Compound, Symmetry, System, Theory, Frequency ω at which the normalized cumulative κ_L of 100 nm grains reaches 50% [cm⁻¹], Frequency ω at which the normalized cumulative κ_L of 100 nm grains reaches 90% [cm⁻¹]
Y2ScInS6, "R3, no. 146", 600 K, DFT (r2SCAN), 48, 127